DFT results

r2SCAN run on GaAs, B_Ga–Sn_Ga complex, charge +1, Cs symmetry, local vibrational mode: the 2nd highest of 3 finished: share of the mode's kinetic energy (on the defect's B) = 0.94, share of the mode's kinetic energy (on an As 2.17 Å from the defect's B, the higher in share of 2 such) = 0.03, share of the mode's kinetic energy (on an As 2.17 Å from the defect's B, the lower in share of 2 such) = 0.02, angle of the motion from a ⟨110⟩ direction (for the defect's B) = 1 degrees